{"formula": "BeGeN2", "sg": "I-42d", "case": "(110) surface", "xc": "r²SCAN", "valence band maximum below the vacuum level [eV]": 6.19}
{"formula": "trigonal As2 Bi4 S3(0001) surface", "sg": "P-3m1", "xc": "r2SCAN+rVV10", "valence band maximum below the vacuum level [eV]": 6.21}
{"formula": "trigonal N18 W1(10-10) surface", "sg": "P-3", "xc": "r2SCAN+rVV10", "valence band maximum below the vacuum level [eV]": 7.22}
{"formula": "MgGeP2", "sg": "I-42d", "case": "(110) surface", "xc": "r²SCAN", "valence band maximum below the vacuum level [eV]": 5.67}
{"formula": "Cs2WO4", "sg": "Pnma", "case": "(001) surface", "xc": "r2SCAN+rVV10", "valence band maximum below the vacuum level [eV]": 5.72}
{"formula": "monoclinic Bi2 S5 Te1(100) surface", "sg": "P2₁/m", "xc": "r2SCAN+rVV10", "valence band maximum below the vacuum level [eV]": 5.73}
{"formula": "monoclinic Ge3 Mg2 O8(100) surface", "sg": "C2/m", "xc": "r²SCAN", "valence band maximum below the vacuum level [eV]": 5.59}
{"formula": "ramsdellite TiO₂(410) surface", "xc": "r2SCAN+U", "valence band maximum below the vacuum level [eV]": 7.43, "measured": "TiO2 (anatase, I41/amd): ionisation energy 7.3 eV (valence band maximum relative to vacuum)"}
{"formula": "CsCuO", "sg": "I4/mmm", "case": "(110) surface", "xc": "r2SCAN+rVV10", "valence band maximum below the vacuum level [eV]": 2.28}
{"formula": "monoclinic Hf1 O5 Te1(11-2) surface", "sg": "C2/c", "xc": "r2SCAN+rVV10", "valence band maximum below the vacuum level [eV]": 7.24}
{"formula": "trigonal Mn2 Nb2 O9 Zn2(10-10) surface", "sg": "P-3c1", "xc": "r²SCAN", "valence band maximum below the vacuum level [eV]": 4.84}
{"formula": "orthorhombic Cd2 S1 Se1(120) surface", "sg": "Pna2₁", "xc": "r²SCAN", "valence band maximum below the vacuum level [eV]": 6.07}
{"formula": "BiScO4", "sg": "I41md", "case": "(100) surface", "xc": "r²SCAN", "valence band maximum below the vacuum level [eV]": 7.43}
{"formula": "tetragonal As1 Ga2 Li1 Se2(001) surface", "sg": "I-4m2", "xc": "r2SCAN+rVV10", "valence band maximum below the vacuum level [eV]": 4.07}
{"formula": "monoclinic Pb2 Te3(11-1) surface", "sg": "C2/c", "xc": "r2SCAN+rVV10", "valence band maximum below the vacuum level [eV]": 4.47}
{"formula": "monoclinic S1 Te3 Tl6(001) surface", "sg": "C2/m", "xc": "r²SCAN", "valence band maximum below the vacuum level [eV]": 4.15}
{"formula": "orthorhombic As1 Ga1 S1 Zn1(010) surface", "sg": "Pmn2₁", "xc": "r²SCAN", "valence band maximum below the vacuum level [eV]": 5.09}
{"formula": "tetragonal Pb1 Sn1 Te2(110) surface", "sg": "P4/mmm", "xc": "r2SCAN+rVV10", "valence band maximum below the vacuum level [eV]": 4.16}
{"formula": "tetragonal Mg1 Te4 Zn3(114) surface", "sg": "P-4m2", "xc": "r2SCAN+rVV10", "valence band maximum below the vacuum level [eV]": 5.55}
{"formula": "Ba2Zr3S8", "sg": "C2/m", "case": "(100) surface", "xc": "r2SCAN+rVV10", "valence band maximum below the vacuum level [eV]": 4.70}
{"formula": "double perovskite Sr₂ZnUO₆(011) surface", "xc": "r²SCAN", "valence band maximum below the vacuum level [eV]": 5.03}
{"formula": "tetragonal Cd1 Te4 Zn3(102) surface", "sg": "I-42m", "xc": "r2SCAN+rVV10", "valence band maximum below the vacuum level [eV]": 5.43}
{"formula": "monoclinic F5 Mg1 Sb1(010) surface", "sg": "P2₁/c", "xc": "r2SCAN+rVV10", "valence band maximum below the vacuum level [eV]": 5.82}
{"formula": "scheelite-type YVO₄(001) surface", "xc": "r²SCAN", "valence band maximum below the vacuum level [eV]": 7.56}